Calculated properties

MgZn2O3 (space group No. 71), on the lattice of CdZn2O3 / DFT (PBEsol) / mean nearest-neighbor separation 2.197 Å / average Mg-site bond length (6 nearest neighbors) 2.209 Å